DFT results

At the rev-vdW-DF2 level, the reaction Ni(acac)* + O* → Ni* + CH3C(O)2CHC(CH3)O* on Ni(111) (acac: acetylacetonate) (remark: this method missed its lab check; only an estimate, as no saddle converged) shows an activation barrier from the separately adsorbed reactants of 1.79 eV. According to optB88-vdW//rev-vdW-DF2, the reaction Rh(cod)* + O* → Rh(cyclo[CCH2CH2CHCHCH2CH2CH])* + OH* on Rh(211) (cod: 1,5-cyclooctadiene) (remark: the same calculation in rev-vdW-DF2 missed its lab check) has an activation barrier from the separately adsorbed reactants of 1.30 eV. According to optB88-vdW//rev-vdW-DF2, the Langmuir–Hinshelwood step MoBr₄* + AlH₂* → AlH₂Br* + MoBr₃* on Mo(110) (remark: the same calculation in rev-vdW-DF2 missed its lab check; the barrier may be far too high, as the path may not begin at the reactant's lowest pose; only an estimate, as no saddle converged; a reactant or product has no intact minimum) has an activation barrier from the separately adsorbed reactants of 0.37 eV. According to r2SCAN+rVV10//rev-vdW-DF2, the elementary step HCOOH* + O* → HCOO* + OH* on Ru(10-15) (remark: the same calculation in rev-vdW-DF2 missed its lab check; the barrier may be too low, as DFT didn't follow the whole path) has an activation barrier from the separately adsorbed reactants of 0.47 eV. At the optB88-vdW//rev-vdW-DF2 level, the Langmuir–Hinshelwood step Zn(C₂H₅)₂* + IrCl(CO)₃* → Zn(C₂H₅)₂Cl* + Ir(CO)₃* on Ir(111) (remark: the same calculation in rev-vdW-DF2 missed its lab check; a reactant or product has no intact minimum; further bonds break past the saddle; the top lies below the separated reactants or products) shows an activation barrier from the separately adsorbed reactants of -0.03 eV. According to r2SCAN+rVV10//rev-vdW-DF2, *WCl₆ + *SiCl₃ → *WCl₅ + *SiCl₄ on Si-terminated tetragonal-phase WSi₂(112) (remark: the same calculation in rev-vdW-DF2 missed its lab check; a lower path, on which other bonds change too, may exist; a much lower path may exist; DFT didn't follow the whole path; further bonds break past the saddle) has an activation barrier from the separately adsorbed reactants of 2.80 eV. At the RPBE//rev-vdW-DF2 level, the reaction SiH₄* + F* → SiH₃* + HF* on Si-terminated C54-TiSi₂(111) (remark: a pose with a barely broken bond is lower; the barrier may be far too high, as the path may not begin at the reactant's lowest pose) shows an activation barrier from the separately adsorbed reactants of 1.86 eV. At the rev-vdW-DF2 level, the reaction WCl6* + Si* → WCl5* + SiCl* on W(110) (remark: this method missed its lab check; the path may rise further; only an estimate, as no saddle converged) shows an activation barrier from the separately adsorbed reactants of 0.20 eV. According to r2SCAN+rVV10//rev-vdW-DF2, the loss of one Cl from adsorbed cyclopentadienyltitanium trichloride to AlI₂* producing CpTiCl2* and AlClI₂* on Al-terminated γ-TiAl(110) (remark: the same calculation in rev-vdW-DF2 missed its lab check; the energy of spin polarization is rev-vdW-DF2's; the saddle is only one stage's, and another may be higher; DFT didn't follow the whole path; the slab's lower magnetic state isn't used; further bonds break past the saddle) has an activation barrier from the separately adsorbed reactants of 0.25 eV. At the RPBE//rev-vdW-DF2 level, the reaction Mo(N(CH3)2)* + H* → Mo* + HN(CH3)2* on Si-terminated hexagonal MoSi2(10-11) (remark: the saddle is only one stage's, and another may be higher; DFT didn't follow the whole path) shows an activation barrier from the separately adsorbed reactants of 1.90 eV. At the r2SCAN+rVV10//rev-vdW-DF2 level, TaBr₅* + AlH₂* → TaBr₄* + AlH₂Br* on Al₃Ta(110) (Al termination) (remark: the same calculation in rev-vdW-DF2 missed its lab check; only an estimate, as no saddle converged) shows an activation barrier from the separately adsorbed reactants of 0.07 eV. At the optB88-vdW//rev-vdW-DF2 level, the reaction Ni(tmeda)Cl2* + SiH3* → Ni(tmeda)Cl* + SiH3Cl* on Ni-terminated δ-Ni2Si(100) (axes b < a < c) (tmeda: tetramethylethylenediamine) (remark: the same calculation in rev-vdW-DF2 missed its lab check) shows an activation barrier from the separately adsorbed reactants of 1.19 eV.